{"compound": "C16H18CdN12O2S2", "space_group": "P-1", "method": "HSE06", "calculated band-gap energy [eV]": 4.0}
{"compound": "V7Co", "space_group": "I4/mmm", "method": "r²SCAN", "PDOS(EF) of vanadium 3d orbitals per eV per atom of V": 0.83, "PDOS(EF) of cobalt 3d orbitals per eV per atom of Co": 0.47}